Calculated properties

With HSE06, we obtain for a neutral La-on-Ru antisite in La2Ru2Zn in C2/m (30-atom cell, from the pure elements) (remark: doubtful: it includes the strain energy of another functional's geometry) a formation energy of 1.09 eV. With r2SCAN, we obtain for Fe7Co in Fm-3m a density of states within about 0.4 eV of the Fermi level of 0.925 states/eV per atom, a spin polarisation near the Fermi level of -73.03 % and a largest spin moment on one atom of 2.855 μB. With optB88-vdW, we obtain for V_Si⁰ (next to 4 Hf, 1 Nb and 4 Si) in HfTiNbSi6 in Cm (36 atoms per supercell, pure elements as reference) (remark: doubtful: it includes the strain energy of another functional's geometry) a formation energy of 1.71 eV. With r²SCAN+rVV10, we obtain for V_F⁰ (next to 1 Cu and 1 Ni) in Tl2CuNiF6 in P4/mmm (30 atoms per supercell, pure elements as reference) (remark: not the ground state) a formation energy of 3.39 eV.